First-principles data

We ran PBEsol on Ba3SiO in Imma and found that its volume per atom is 29.5 Å^3/atom.
We ran LDA+SOC on tetragonal silicon ditelluride in I4/mcm (remark: doubtful) and found that its DOS near E_F (about ±0.2 eV) is 0.434 states/eV per atom.
We ran ωB97X on monoclinic C₄H₁₂Cl₂PtS₂ in P2₁/c (under an applied pressure of 1 GPa) and found that its calculated minimum vertical band gap is 9.251 eV.
When rhombohedral CsRhS₂ in R3m is calculated with rVV10, the reciprocal of the direction-averaged inverse hole effective mass is 1.260 m_0.
When orthorhombic Zr₂CoNi in Amm2 (under uniaxial strain of -2% in the [001] direction) is calculated with r2SCAN, the volume per atom is 16.2 Å^3/atom.
When monoclinic ScHfZr₂N₄ in P2/m is calculated with HSE06, the formation energy from the elements is -1.92 eV per atom.
We ran PET-OMat-S (machine-learned potential) on Co3SiTe4 in I-42m and found that its elastic constant C44 is 22.17 GPa, its Poisson's ratio (Voigt–Reuss–Hill average) is 0.188, its longitudinal wave velocity of the polycrystalline aggregate is 2.768 km/s, its polycrystalline shear wave velocity is 1.716 km/s and its Θ_D (elastic) is 192.4 K.
We ran PBEsol+SOC on cubic Ru₃Ge in Fm-3m and found that its DOS near E_F (about ±0.2 eV) is 1.403 states/eV per atom, its maximum atom-resolved spin moment is 0.917 Bohr magnetons and its maximum absolute local orbital moment is 0.046 Bohr magnetons.